Calculated properties

Formula & Space group & Case & Functional & Remark & Result \\
\hline
h-boron nitride & P63/mmc & Zn on the B site, best-case growth conditions for incorporation, μ_Zn = 0 eV and μ_B = -1.77 eV with the elemental standard states as zero & r2SCAN+rVV10 with HSE06 band edges + a polaron self-interaction correction & not converged with the cell's size; not checked against measurements & formation energy at the VBM for charge state 0 4.63 eV \\
the Σ99 (557)[1-10] symmetric tilt grain boundary in diamond-cubic Si & - & - & DFT (r2SCAN) & not checked against measurements; a lower structure may exist; may depend on the cell's size & grain boundary energy per unit area 0.493 J/m^2; excess volume per unit area 0.24 angstrom \\
atomic carbon adsorbed on rhodium (111) with CO preadsorbed at 4.0 per nm² & - & supercell area of 1.01 nm² & rev-vdW-DF2 & - & nearest surface Rh distance from adsorbate C 1.88 angstrom \\
beta-Ga2O3 & C2/m & Ta on Ga's site, on the 4i site with 6 O neighbours at a mean 2.00 Å & r2SCAN with HSE06 band edges + a polaron self-interaction correction & a lower state may be missing; such peaks were too low in GaN & emission peak energy for radiative hole capture in charge state +1 2.32 eV \\
gas-phase dissociative electron attachment e⁻ + YH(NHMe)2 → Y(NHMe)2 + H⁻ & - & - & r2SCAN-D4//ωB97X-D3(BJ) & not checked against measurements & 0 K thermochemical threshold energy 2.27 eV \\
an adatom of Se on the Se face on free-standing monolayer MoSSe (Janus 2H) & - & - & dielectric-dependent range-separated hybrid r2SCAN & a charge is only barely stable; such values missed their lab check & transition level ε(0/1-) measured from the VBM 2.51 eV; transition level ε(0/1-) measured down from the CBM 0.09 eV; vacuum-referenced (0/-1) charge transition level -3.83 eV \\
TaAs (tantalum arsenide) & I41md & unsupported 1.21-nm-thick nanosheet with (100) faces, made, 7-layer slab & PBEsol on rescaled r2SCAN geometries & functionals differ widely on its moments & largest local magnetic moment on any atom 0.00 μB \\
elementary step SiFN(CH3)2* + * → SiN(CH3)2* + F* on Mo3Si(110) with Si termination & - & - & rev-vdW-DF2 & not checked against measurements & ΔE_rxn (species adsorbed separately) 0.38 eV \\
C-on-Si substitutional center near the interface of SiO2 with the polar basal planes of 4H-SiC & - & within the 4H-SiC layer, 1.4 Å from its C-polar (000-1) face adjoining SiO2 at interface 2, site bonded to 4 C & DFT (r2SCAN) & one site in one model; one charge is only metastable; the same calculation in HSE06 missed its lab check & thermodynamic charge-state transition energy (+1/0) measured from the valence band top of 4H-SiC -0.28 eV; thermodynamic charge-state transition energy (0/-1) measured from the valence band top of 4H-SiC 3.00 eV \\
substrate-free HfO2 film 6 cation layers thick, cut parallel to the (010) plane of the antipolar Pbca crystal & - & reference cell for hkl: 10.0 × 5.2 × 5.0 Å, adsorbate loading per face: 5 H2O per 50 Å² & r2SCAN+rVV10 & not checked against measurements & cation-plane spacing d(1–2), numbered from the outermost plane, mean of top and bottom 2.622 angstrom; cation-plane spacing d(2–3), numbered from the outermost plane, mean of top and bottom 2.609 angstrom; cation-plane spacing d(3–4), numbered from the outermost plane, mean of top and bottom 2.609 angstrom \\
fluorosilicate glass (SiOF) with 7% F (modelled as Si36F8O68) & - & reaction Si-O + HF → Si-F + H-O of one molecule with one Si-O bond, at one 1.63 Å bond picked for a low transition state, with the attacked Si bonded to 4 O, and the leaving O to 2 Si at an angle of 132° to the bond, at the transition state & r2SCAN+rVV10 & the glass is a bond-switching model; the highest of 2 saddles & ν_imag (rest of the glass frozen) 611 cm⁻¹; leaving-group distance d(Si–O_lg) at the attacked Si 1.77 angstrom; Si–F distance (attacked atom to the molecule's F) 1.93 angstrom; interatomic distance between the reacting molecule's F and the migrating H 1.26 angstrom; leaving O–transferred H separation 1.13 angstrom \\
β-silicon nitride & - & Al on the Si site, charge -1, atom: Si with 4 N at 1.69 to 1.75 Å, 2.9 Å from the defect & DFT (r2SCAN) & - & ground-state q_Bader(Si) 3.09 e; change in Si Bader charge relative to the perfect crystal 0.01 e \\
cuprite (cuprous oxide) & - & complex of a H interstitial and a H interstitial, C1 geometry, q = 0 & PBEsol at r2SCAN's lattice & the structure may be metastable in r2SCAN; the defect has a further local mode, which wasn't calculated & d(H–O) at the defect 0.998 angstrom; d_avg(H–Cu) for the defect H nearest to Cu (2 Cu neighbors) 1.584 angstrom \\
InGaZnO4 (IGZO) & P2/m & Zn-on-Ga antisite defect, Ga and Zn ordered in rows, charge +1, spin 1, about Cs symmetry, nucleus: In with 6 O at 2.14 to 2.24 Å, 3.28 Å from the atom with the most spin, mean of 2 alike & r2SCAN on HSE06 geometries & a mean over unlike nuclei or directions & quadrupolar coupling constant CQ of ¹¹⁵In 144 MHz; spin density integrated over the atom's Voronoi cell -0.002 electrons \\
corundum (alumina) & - & Bi on the Al site, charge state -2 & DFT (r2SCAN) & such values missed their lab check, which had only other elements & defect-induced change in the 2p binding energy of one aluminum atom 2.8 Å from the center of the defect (initial-state model, relative to the perfect crystal) -0.46 eV; aluminum 2p initial-state chemical shift in binding energy, referenced to the perfect lattice and averaged over the 3 atoms in the lower-valued of 2 distinct sets lying 3.0 Å from the centre of the defect -0.70 eV; initial-state Al 2p core-level binding energy shift relative to the pristine crystal, averaged over 2 atoms at 3.0 Å from the defect center (higher value of 2 inequivalent site types at that distance) -0.59 eV; defect-induced change in the 2p binding energy of one aluminum atom 3.2 Å from the center of the defect (initial-state model, relative to the perfect crystal) -1.13 eV \\
SiO2(101) (α-cristobalite, single SiOH: 4.9 nm⁻²) & - & Hf atom (in C8H21HfN2; bonded to H and 2 N, and to 2 O of the surface) of the adsorbed product of the step O-Hf(NEt2)3* → O-HfH(NEt2)2* + EtN=CHMe (earlier: Hf(NEt2)4 binds at O-H and loses NEt2 as HNEt2), adsorbed at an areal density of 0.61/nm² & PBEsol ΔSCF on r2SCAN+rVV10 geometries & not checked against measurements; the product may have lower forms; less sure for a transition metal in a compound & core-level Hf 4f7/2 binding-energy shift (relative to Hf bonded to 4 N in gaseous Hf(NEt2)4) 0.81 eV \\
aqueous Si-Ge scission with HF2⁻ as the etching species (SiH(GeH3)(SiH3)-GeH3 cluster for SiGe) & - & explicit solvation by 3 further H2O, 1 mol dm⁻³ etchant, by an associative mechanism & ωB97M-V/C-PCM//B3LYP-D4 & this method missed its lab check; no saddle was found, so a constrained structure stands in for it & Gibbs free energy of TS2 (Si–Ge bond cleavage) relative to the separated reactants at 25 °C 92.3 kJ mol⁻¹ \\
N vacancy near the interface of Si3N4 on the polar faces of GaN & - & interface 1, GaN (0001) (Ga face)/amorphous Si3N4, d = 3.7 Å into the Si3N4, site bonded to 3 Si atoms, Fermi level at the VBM of GaN, against N2 molecules & DFT (r2SCAN) & one site in one model; the defect moves or rebonds away from this site; includes a wider rearrangement of the stack; not converged with the cell's size; not checked against measurements & ΔEf, charge state 0 1.04 eV \\
HfSiO4 (hafnium silicate) & I41/amd & vacant Si site, net spin moment: 4 μB for charge +2, 3 μB for charge +1, metastable defect configuration for charge +1 & HISS & the same atoms are lower as another defect; such values missed their lab check & structural relaxation energy of the q = +2 state from the atomic positions of the q = +1 state 1.47 eV; electron–phonon coupling strength (Huang–Rhys factor) in charge state +2, from the geometry of charge state +1 43; effective phonon energy at charge +2, +2/+1 configuration coordinate 29 meV; structural relaxation energy of the q = +1 state from the atomic positions of the q = +2 state 1.49 eV; electron–phonon coupling strength (Huang–Rhys factor) in charge state +1, from the geometry of charge state +2 40; effective phonon energy at charge +1, +2/+1 configuration coordinate 32 meV \\
MoO(CH2CHCH2)(ads) on Mo(321) & - & - & rev-vdW-DF2 & - & Bader charge on the adsorbate (net) -1.52 e; work function change upon adsorption at one adsorbate per 1.11 nm² -0.25 eV; ω_max of the adsorbate (harmonic) 3047 cm⁻¹ \\
gas-phase dissociative ionization e⁻ + Si(nBu)Cl2 → Si(nBu)Cl⁺ + Cl + 2 e⁻ & - & - & B2GP-PLYP-D3(BJ)//ωB97X-D3(BJ) & not checked against measurements & 0 K thermochemical threshold energy 11.24 eV \\
initially bare Cu(111), after adding 9.1 Cl per nm² & - & one impact of a neutral 25 eV Ar atom, incident along the normal, aimed at a point 0.1 Å from the middle of the widest gap between the top atoms, on a line that passes 0.09 Å from Cu 0.5 Å below the top and 1.39 Å from Cu 2.5 Å below the top, slab at 0 K & r2SCAN molecular dynamics & one trajectory, not a mean & final kinetic energy of the remaining atoms after 182 fs 7.30 eV; ΔE_pot at end of run (182 fs) 8.63 eV; cumulative energy removed by heat-bath damping at the end of the run (t = 182 fs) 5.93 eV \\
2H-MoTe2 (P63/mmc) with P on 2.08% of the Te sites (5.4×10²⁰ cm⁻³) & - & bulk layered crystal, periodic array of neutral dopants, at the undoped r2SCAN+rVV10 lattice, no spin-orbit coupling & TASK on r2SCAN+rVV10 geometries & not checked against measurements; its carriers are neither clearly free nor bound; the valence band edge is ill-defined & shift of the lowest minority-spin VBM-derived level upon doping -0.185 eV; spectral weight of the lowest sublevel of the split VB edge for minority spin 53 %; doping-induced energy shift of the second-lowest VBM sublevel, minority spin 0.353 eV; spectral weight of the second-lowest VBM-derived level (minority spin) 45 % \\
Al-terminated Al3Ta(110) surface with one Al atom at 4.0 Å depth replaced by Sn & - & - & rev-vdW-DF2 & - & Sn z-coordinate relative to the top atoms of the clean slab (positive towards vacuum) -3.93 angstrom; displacement Δr of Sn from its nominal lattice site 0.04 angstrom; shortest Sn–Ta distance 2.75 angstrom; shortest Sn–Al distance 2.91 angstrom; Bader net atomic charge Q(Sn) -0.72 e; greatest distance moved by a host atom 0.09 angstrom \\